Calculated properties

## 1,3-dimethylimidazol-2-ylidene adsorbed on amorphous SiO2 with 4.1 OH per nm², coverage 0.69 per nm², reacted: C5H9N2 (with H from the surface, unbound)
RPBE-D3//r²SCAN+rVV10 results
remark: the same calculation in r2SCAN+rVV10 missed its lab check; one small patch, and a learned potential made the glass; the surface is metastable, as it has a lower form; other products may be lower
reactive adsorption energy from the gas (negative if exothermic): -2.26 eV

## CF3/Si(100)-(2×1)-H (one H bonded to each dimer atom), coverage 0.85 per nm², reacted: split into CF2 (on Si) and F (on Si), 1 C-F bond opened
rev-vdW-DF2//r²SCAN+rVV10 results
remark: not checked against measurements; other products may be lower
reactive adsorption energy from the gas (negative if exothermic): -1.61 eV